Compound  Space group  Method  Net magnetic moment [μB per atom]
MnScN2  P-4b2  r2SCAN  0.00